We ran DFT (LDA) on ZrMnCo3Cu (space group R3m) (remark: doubtful: it includes the strain energy of another functional's geometry) and found that its energy of mixing from ZrCo4Cu and ZrMn4Cu in the F-43m structure is -6.777 meV/atom.